Calculated properties

At the GGA-PBE level, a neutral Te-on-Se antisite (next to 3 Bi and 3 Sb) in a sheet of Bi2Sb2Se3Te3 (20-atom cell) (remark: doubtful) shows an ionization energy of 5.67 eV.

According to GGA-PBE, the (10-10) surface of wurtzite InP [P63mc] (7.3 Å film) has an ionization energy of 5.21 eV. Experiment gives InP (phase not stated) an ionisation energy of 5.69 eV (photothreshold).

At the LDA level, an atomically thin sheet of BN [P-6m2, hexagonal] (layer count 3) shows an ionization energy of 6.05 eV.

At the r²SCAN level, a sheet of SbAsO4 shows an ionization energy of 7.00 eV.

According to rev-vdW-DF2, a sheet of 3R-MoTe2 [R3m] (3 layers) (remark: doubtful) has an ionization energy of 4.85 eV. Measurements on MoTe2 (P63/mmc) find an ionisation energy of 4.9 eV ((0001) face, photoemission).

At the HSE06@PBE level, a sheet of BiSb3Se2Te4 [Pm] (1 layer) shows an ionization energy of 5.14 eV.

At the HSE06@PBE level, the (100) surface of theta-Al2O3 [C2/m] (17.4 Å film) shows an ionization energy of 8.22 eV.

According to AM05, the (11-20) surface of ordered Mg0.8Cd0.2Se [R3m, rhombohedral] (d_slab = 6.4 Å) has an ionization energy of 5.70 eV.

At the LDA level, a sheet of WMoS4 [Cm] (1 layer) shows an ionization energy of 6.05 eV.

At the PBE+D3(BJ) level, the (100) surface of Al5NP4 [Imm2, orthorhombic] (d_slab = 3.7 Å) shows an ionization energy of 5.99 eV.

At the HSE06@PBE level, the (110) surface of rock-salt PbSe (d_slab = 8.7 Å) shows an ionization energy of 4.91 eV.

According to LDA, an atomically thin sheet of HfZrTiS6 [R3, rhombohedral] (layer count 2) has an ionization energy of 6.28 eV.